Simulation summary

HfZrMo4 in F-43m was studied in LAK, where its density of states within about 0.4 eV of the Fermi level equals 0.504 states/eV per atom.